DFT results

At the PBE+U+D3 level, Cu substituting for Mg (site 1 of 3) in Mg5Zn2O7 (C2/m) (10% Cu) shows a net spin moment of the cell of 1 μB and a largest spin moment on one atom of 0.668 μB.